At the DFT-r2SCAN level, a (001)-oriented surface of Y3Rh2Si3 (yttrium rhodium silicide) (Cmcm, No. 63) (terminated by YSi over Y) shows an E_vac − EF of 3.1 eV.
According to DFT-r2SCAN, ordered Zr0.25Ti0.75N(210) (Pm-3m, No. 221) (terminated by Ti2N2 over ZrTiN2) has an E_vac − EF of 2.8 eV.
At the r2SCAN with HSE06 band edges level, interstitial Sr in strontium dihydroxide (Pnma, No. 62) (remark: further charges may be stable) shows an ε(+/2+) − Ev of 4.93 eV, an Ec − ε(+/2+) of 0.99 eV, an ε(0/+) − Ev of 5.11 eV and an Ec − ε(0/+) of 0.80 eV.
At the DD-RSH-CAM level, a Fe interstitial in Si2(CN2)N2 (Aea2, No. 41) (remark: further charges may be stable) shows an ε(+/2+) − Ev of 3.79 eV, an Ec − ε(+/2+) of 3.67 eV, an ε(−/+) − Ev of 4.79 eV, an Ec − ε(−/+) of 2.67 eV, an ε(2−/−) − Ev of 6.24 eV and an Ec − ε(2−/−) of 1.22 eV.
At the DFT-HSE06 level, a (111)-oriented surface of LuCu2O4 (lutetium copper oxide) (C2/c, No. 15) (terminated by O over Cu, from the bulk band edges) shows an EA of 5.1 eV.
At the DFT-r2SCAN level, the (10-11) surface of SrCuF6 (R-3m) (ending in half a plane of F over Sr) (remark: The work function lies outside the usual range, so it may be wrong) shows an E_vac − EF of 7.2 eV.
At the DFT-r2SCAN level, a neutral vacancy on the Co sublattice in LaCoC2 (lanthanum cobalt carbide) (Cc, No. 9) (Co-rich conditions) shows an energy of formation with atoms fixed at their unrelaxed positions of 1.73 eV and a change in total magnetic moment of 0.0 μ_B.
At the r2SCAN+U level, BaV4O9 (barium vanadium oxide) (P2/c, No. 13) shows a nearest-neighbour V–O distance of 1.62 angstrom and a nearest-neighbour Ba–O distance of 2.74 angstrom.
According to r2SCAN with HSE06 band edges, interstitial Mg in ordered Mg0.75Zn0.25O (Cm, No. 8) (at the allowed chemical potentials that minimize its formation energy) (remark: further charges may be stable) has a defect formation energy at mid-gap of 2.32 eV.
At the r2SCAN+U level, BaCrP2O7(011) (P-1, No. 2) (terminated by O over O and Ba, from the bulk band edges) shows an EA of 1.7 eV.
According to DFT-r2SCAN, strontium digermanide(100) (Pnma, No. 62) (terminated by Sr over Ge) has an isotropic part of the surface stress tensor (positive for tension) of 0.7 N/m.
At the PBE0 level, C on O's site next to Hf on Ga's site in beta-Ga2O3 (C2/m) (remark: the host may rearrange around C_O–Hf_Ga(+2)) shows an E_bind for C(O)[+] + Hf(Ga)[+] ⇌ (C(O)–Hf(Ga))[2+] (energy released on pairing) of -0.46 eV.
According to r2SCAN with HSE06 band edges, O vacancy in Tb3WO6(BO3) (P63) (site 6c at 0.2 0.73 0.67) (remark: further charges may be stable) has a number of unpaired electrons in the +2 charge state of 0.00, a number of unpaired electrons in the +1 charge state of 1 and a number of unpaired electrons in the 0 charge state of 0.00.
At the DFT-r2SCAN level, a (0001)-oriented surface of La2CoSi3 (lanthanum cobalt silicide) (P6/mmm, No. 191) (terminated by 2 La over CoSi3) shows an E_vac − EF of 3.2 eV.
According to DFT-r2SCAN, Ar diffusing interstitially in bixbyite diindium trioxide (net charge 0) has an E_mig for 3D diffusion of 2.41 eV.
At the DFT-r2SCAN level, ThCr2Si2-type SrRh2As2(101) (terminated by As over Rh) shows a surface formation energy of 0.9 J/m².
At the r2SCAN with HSE06 band edges level, a Mg-on-Al substitution in BaAl2(P2O7)2 (P-1, No. 2) (remark: further charges may be stable) shows a zero-phonon line (ZPL) for electron capture at q = 0 of 5.63 eV, a lattice relaxation energy for electron capture by the 0 charge state of 1.45 eV, an average phonon energy for electron capture in charge state 0 of 95 meV, a Huang–Rhys factor (lower bound) for electron capture in the 0 charge state of 15.3, a classical NMP barrier (e⁻ capture, initial charge state 0) of 3.00 eV and an emission peak energy for radiative electron capture in charge state 0 of 4.18 eV.
At the r2SCAN with HSE06 band edges level, O vacancy in La2O2Te (I4/mmm) (remark: further charges may be stable) shows a number of unpaired electrons in the +2 charge state of 0.00, a number of unpaired electrons in the +1 charge state of 1 and a number of unpaired electrons in the 0 charge state of 0.00.
At the DFT-HSE06 level, the (001) surface of Pr2TiO5 (Pnma) (ending in O over Pr, from the bulk band edges) (remark: 4f levels left out) shows an ionization potential of 6.2 eV.
At the DFT-HSE06 level, Ba3Ir(CN)3(0001) (P63/m, No. 176) (terminated by Ba3Ir(CN)3 over Ba3Ir(CN)3, from the bulk band edges) shows an EA of 1.3 eV.
At the r2SCAN with HSE06 band edges level, a F-on-Se substitution in AgCu2PSe4 (I-42m, No. 121) (at the allowed chemical potentials that minimize its formation energy) shows a formation energy in the -1 charge state with the Fermi level at the valence band maximum of 2.25 eV.
According to DFT-HSE06, an Al-on-Si substitution in Ge2SiO6 (C2/c, No. 15) (remark: further charges may be stable) has an ε(−/0) − Ev of 1.45 eV and an Ec − ε(−/0) of 4.46 eV.
According to DFT-r2SCAN, an O-on-N antisite complexed with a vacancy on the Si sublattice in sinoite (disilicon dinitride oxide) (remark: O_N–v_Si can rearrange into a lower defect) has an ε(0/+) − Ev of 0.57 eV, an ε(−/0) − Ev of 1.35 eV and an ε(2−/−) − Ev of 2.10 eV.
At the DFT-HSE06 level, 3R-copper indium oxide(01-15) (terminated by half a layer of Cu over InO2, from the bulk band edges) shows an ionization potential of 5.4 eV.
According to r2SCAN with HSE06 band edges, V vacancy in brannerite-type ZnV2O6 (C2/m) (remark: further charges may be stable) has a ZPL energy for hole capture by the -5 charge state of 2.27 eV, a dFC (hole capture, initial charge state -5) of 0.43 eV, a mean phonon energy ħω for hole capture at q = -5 of 52 meV, a lower bound on the Huang–Rhys factor S for hole capture in charge state -5 of 8.2, a classical energy barrier for hole capture by multiphonon emission at charge -5 of 1.98 eV and an emission maximum assuming radiative hole capture by a center of charge -5 of 1.84 eV.
At the DFT-r2SCAN level, the (010) surface of beta-Al2TiO5 (Cmcm) (ending in 2 O over 2 Al, from the bulk band edges) shows an ionization potential of 8.3 eV.
At the DFT-r2SCAN level, Ce3CI5 (P-1, No. 2) shows a cell volume per atom of 38 A^3/atom.
At the r2SCAN+rVV10 with HSE06 band edges level, Te vacancy in Rb2Hg2SnTe4 (C2/m) (site 4i at 0.49 0 0.25, in the growth that favours it most) (remark: further charges may be stable) shows a defect formation energy at mid-gap of 0.07 eV.
At the r2SCAN with HSE06 band edges level, a Mg-on-Ga substitution in Sr2LaGaO5 (strontium lanthanum gallium oxide) (Fmmm, No. 69) shows a number of unpaired electrons in the +1 charge state of 0.00, a number of unpaired electrons in the 0 charge state of 1 and a number of unpaired electrons in the -1 charge state of 0.00.
At the r2SCAN+U level, iron monoxide(111) (C2/m, No. 12) (terminated by FeO over FeO) shows an E_CBM − ESS (lowest unoccupied surface state) of 0.70 eV and an isotropic part of the surface stress tensor (positive for tension) of 2.2 N/m.
According to DFT-r2SCAN, a (0001)-oriented surface of YbZn2As2 (ytterbium zinc arsenide) (P-3m1, No. 164) (terminated by Zn over As) has an isotropic part of the surface stress tensor (positive for tension) of 0.6 N/m.
According to r2SCAN+rVV10, Tl3SnCl7 (thallium tin chloride) (Cm, No. 8) has a nearest-neighbour Sn–Cl distance of 2.44 angstrom and a nearest-neighbour Tl–Cl distance of 2.82 angstrom.